{"compound": "β-MoGe2", "space_group": "I4/mmm", "system": "Cd substituting for Mo, 1 in 9", "method": "DFT-LDA", "remark": "doubtful: it includes the strain energy of another functional's geometry", "substitution energy [eV]": 3.18}
{"compound": "scandium zirconium nitride ScZrN", "space_group": "P3m1", "system": "phosphorus on the nitrogen site, 1/9 substitution", "method": "HSE", "substitution energy [eV]": 1.51}
{"compound": "epsilon-FeSi-type nickel monosilicide", "system": "indium on the silicon site, 1/16 substitution", "method": "DFT-LDA", "remark": "doubtful: it includes the strain energy of another functional's geometry", "substitution energy [eV]": 0.81}
{"compound": "tantalum tetratelluride (TaTe4)", "space_group": "C2/c", "system": "arsenic on the tantalum site, 1/6 substitution", "method": "HSE", "remark": "doubtful: it includes the strain energy of another functional's geometry", "substitution energy [eV]": 2.60}
{"compound": "HP3-silicon disulfide", "system": "copper on the silicon site, 1/8 substitution", "method": "BLYP", "remark": "doubtful: it includes the strain energy of another functional's geometry", "substitution energy [eV]": 3.55}
{"compound": "V-Cr-Mn compound V4CrMn3", "space_group": "P4/mmm", "system": "molybdenum on the chromium site, 1/4 substitution", "method": "r²SCAN", "substitution energy [eV]": 0.15}
{"compound": "hafnium vanadium oxide HfV3O8", "space_group": "Pmmm", "system": "indium on the vanadium site (site 1 of 3), 1/9 substitution", "method": "r²SCAN", "substitution energy [eV]": 2.88}
{"compound": "zirconium tungstate (ZrW2O8)", "space_group": "Pmn21", "system": "fluorine on the oxygen site (site 4 of 6), 1/32 substitution", "method": "r²SCAN+rVV10", "remark": "doubtful: it includes the strain energy of another functional's geometry", "substitution energy [eV]": 0.00}
{"compound": "Ti4GaGe7", "space_group": "C2", "system": "Si substituting for Ge (site 1 of 5), 1 in 28", "method": "r²SCAN+rVV10+SOC", "remark": "doubtful: it includes the strain energy of another functional's geometry", "substitution energy [eV]": -0.06}
{"compound": "hexagonal hafnium diboride", "system": "bromine on the boron site, 1/16 substitution", "method": "r²SCAN+SOC", "substitution energy [eV]": 9.97}
{"compound": "GaInPSb", "space_group": "I212121", "system": "sulfur on the phosphorus site, 1/8 substitution", "method": "HSE", "remark": "doubtful: it includes the strain energy of another functional's geometry", "substitution energy [eV]": 0.47}
{"compound": "yttrium iron germanide Y3Fe2Ge7", "space_group": "P2/m", "system": "antimony on the germanium site (site 4 of 4), 1/14 substitution", "method": "HSE", "substitution energy [eV]": 0.37}
{"compound": "cadmium zinc selenide Cd5Zn2Se7", "space_group": "Cm", "system": "phosphorus on the selenium site (site 1 of 7), 1/21 substitution", "method": "GGA-PBEsol", "substitution energy [eV]": 1.91}
{"compound": "rubidium thallium cadmium selenide RbTlCdSe2", "space_group": "C2/m", "system": "arsenic on the selenium site (3-fold site), 1/12 substitution", "method": "r²SCAN", "substitution energy [eV]": 2.07}
{"compound": "BiAs2S4", "space_group": "P1", "system": "germanium on the bismuth site (site 1 of 2), 1/4 substitution", "method": "r²SCAN+rVV10", "substitution energy [eV]": 0.76}
{"compound": "silver sulfide AgS2", "space_group": "Fmmm", "system": "cadmium on the silver site, 1/10 substitution", "method": "rVV10", "substitution energy [eV]": -0.22}
{"compound": "W4VCN4", "space_group": "P3m1", "system": "fluorine on the nitrogen site (site 4 of 4), 1/16 substitution", "method": "r²SCAN+SOC", "remark": "doubtful: it includes the strain energy of another functional's geometry", "substitution energy [eV]": 1.32}
{"compound": "Zr-Nb-Ni-Sn compound Zr4NbNi5Sn5", "space_group": "R3m", "system": "aluminum on the tin site (site 5 of 5), 1/15 substitution", "method": "rev-vdW-DF2", "remark": "doubtful: it includes the strain energy of another functional's geometry", "substitution energy [eV]": -0.14}
{"compound": "yttrium scandium nitride YSc5N6", "space_group": "P4/mmm", "system": "lead on the scandium site (site 2 of 3), 1/20 substitution", "method": "MS1", "remark": "doubtful: it includes the strain energy of another functional's geometry", "substitution energy [eV]": 7.21}
{"compound": "beryllium lanthanum aluminum sulfide BeLa3AlS7", "space_group": "P63", "system": "bismuth on the sulfur site (site 1 of 3), 1/28 substitution", "method": "PET-OMat-S (machine-learned potential)", "substitution energy [eV]": 4.37}
{"compound": "cinnabar-type cadmium telluride", "space_group": "P3121", "system": "bismuth on the cadmium site, 1/12 substitution", "method": "HSE", "remark": "doubtful: it includes the strain energy of another functional's geometry", "substitution energy [eV]": 2.23}
{"compound": "Sc3As2Te", "space_group": "P63/mmc", "system": "selenium on the tellurium site, 1/8 substitution", "method": "MS-PBEl", "remark": "doubtful: it includes the strain energy of another functional's geometry", "substitution energy [eV]": -0.62}
{"compound": "Mg-Ta-Pt compound Mg2TaPt3", "space_group": "P4/mmm", "system": "cadmium on the magnesium site, 1/8 substitution", "method": "DFT-LDA", "substitution energy [eV]": 0.86}
{"compound": "tantalum nitride Ta4N5", "space_group": "I4/m", "system": "carbon on the nitrogen site (4-fold site), 1/20 substitution", "method": "GGA-PBEsol", "substitution energy [eV]": 1.92}
{"compound": "strontium aluminum niobate (Sr2AlNbO6)", "space_group": "Fm-3m", "system": "indium on the strontium site, 1/8 substitution", "method": "HSE", "remark": "doubtful: it includes the strain energy of another functional's geometry", "substitution energy [eV]": 6.07}
{"compound": "iridium indium oxide IrInO4", "space_group": "P21/c", "system": "chlorine on the oxygen site (next to 2 In and 1 Ir), 1/16 substitution", "method": "MS-PBEl", "remark": "doubtful: it includes the strain energy of another functional's geometry", "substitution energy [eV]": 2.08}
{"compound": "TiHf2S4Se2", "space_group": "P-3m1", "system": "arsenic on the selenium site, 1/8 substitution", "method": "mBEEF", "remark": "doubtful: it includes the strain energy of another functional's geometry", "substitution energy [eV]": 2.27}
{"compound": "Zr6RuBi2", "space_group": "P31m", "system": "Na substituting for Zr (14-fold site), 1 in 18", "method": "PET-OMAD-S (machine-learned potential)", "substitution energy [eV]": 1.91}
{"compound": "YbNi4B", "space_group": "P6/mmm", "system": "Pd substituting for Ni (6-fold site), 1 in 24", "method": "GGA-PBEsol", "substitution energy [eV]": -0.38}
{"compound": "iridium tungsten oxide IrWO5", "space_group": "Amm2", "system": "fluorine on the oxygen site (next to 2 Ir and 1 W), 1/20 substitution", "method": "GGA-PBEsol", "substitution energy [eV]": 0.25}
{"compound": "B3P2As", "space_group": "Pmm2", "system": "silicon on the boron site (site 2 of 4), 1/12 substitution", "method": "rSCAN", "remark": "doubtful: it includes the strain energy of another functional's geometry", "substitution energy [eV]": 2.34}
{"compound": "wurtzite-derived Zn2PN3", "system": "selenium on the phosphorus site, 1/6 substitution", "method": "GGA-PBEsol", "substitution energy [eV]": 5.80}